DFT results

Within PBEsol+DMFT, Sr$_{2}$Ru (Fm$\bar{3}$m) is found to have a maximum dynamically screened moment of a d shell in the paramagnetic state of 0.374 Bohr magnetons, a maximum instantaneous local moment of a d shell of 1.229 Bohr magnetons and a mass enhancement m*/m of 1.705.
Within PBEsol+DMFT, Ti$_{3}$Pt$_{2}$PdZn$_{2}$Al (Amm2) is found to have a maximum dynamically screened moment of a d shell in the paramagnetic state of 0.270 Bohr magnetons, a maximum instantaneous local moment of a d shell of 1.672 Bohr magnetons and a mass enhancement m*/m of 1.264.
Within PBEsol+DMFT, ZrTi$_{2}$CuO (I4/mcm) is found to have a maximum dynamically screened moment of a d shell in the paramagnetic state of 0.290 Bohr magnetons, a maximum instantaneous local moment of a d shell of 1.625 Bohr magnetons and a mass enhancement m*/m of 1.281.
Within PBEsol+DMFT, ZrMoS4 (Cm) is found to have a maximum dynamically screened moment of a d shell in the paramagnetic state of 0.309 Bohr magnetons, a maximum instantaneous local moment of a d shell of 1.770 Bohr magnetons and a mass enhancement m*/m of 1.135.
Within PBEsol+DMFT, NbAgAu$_{3}$ (Cm) is found to have a maximum dynamically screened moment of a d shell in the paramagnetic state of 0.523 Bohr magnetons, a maximum instantaneous local moment of a d shell of 1.871 Bohr magnetons and a mass enhancement m*/m of 1.270.
Ti$_{2}$GeC MAX phase was studied in PBEsol+DMFT, where its maximum dynamically screened moment of a d shell in the paramagnetic state equals 0.077 Bohr magnetons, its maximum instantaneous local moment of a d shell equals 1.562 Bohr magnetons and its mass enhancement m*/m equals 1.104.
ScNi$_{4}$Ag (F$\bar{4}$3m) was studied in PBEsol+DMFT, where its maximum dynamically screened moment of a d shell in the paramagnetic state equals 0.149 Bohr magnetons, its maximum instantaneous local moment of a d shell equals 1.008 Bohr magnetons and its mass enhancement m*/m equals 1.609.
Within PBEsol+DMFT, MoW$_{3}$ (Immm) ((010) biaxial strain, ε = -2%) is found to have a maximum dynamically screened moment of a d shell in the paramagnetic state of 0.000 Bohr magnetons, a maximum instantaneous local moment of a d shell of 1.709 Bohr magnetons and a mass enhancement m*/m of 1.025.
PtNi (R$\bar{3}$m) ((11$\bar{2}$0) biaxial strain, ε = +1%) was studied in PBEsol+DMFT, where its maximum dynamically screened moment of a d shell in the paramagnetic state equals 0.545 Bohr magnetons, its maximum instantaneous local moment of a d shell equals 1.059 Bohr magnetons and its mass enhancement m*/m equals 2.429.
Nb$_{3}$Fe$_{3}$Ni$_{3}$InGa$_{2}$ (Imm2) was studied in PBEsol+DMFT, where its maximum dynamically screened moment of a d shell in the paramagnetic state equals 1.139 Bohr magnetons, its maximum instantaneous local moment of a d shell equals 1.968 Bohr magnetons and its mass enhancement m*/m equals 2.392.
Within PBEsol+DMFT, TiPd$_{3}$ (I4/mmm) is found to have a maximum dynamically screened moment of a d shell in the paramagnetic state of 0.121 Bohr magnetons, a maximum instantaneous local moment of a d shell of 1.593 Bohr magnetons and a mass enhancement m*/m of 1.134.
Mn$_{2}$CoGe (F$\bar{4}$3m) ([001] axis strained uniaxially by -0.75%) was studied in PBEsol+DMFT, where its maximum dynamically screened moment of a d shell in the paramagnetic state equals 3.316 Bohr magnetons and its maximum instantaneous local moment of a d shell equals 3.522 Bohr magnetons.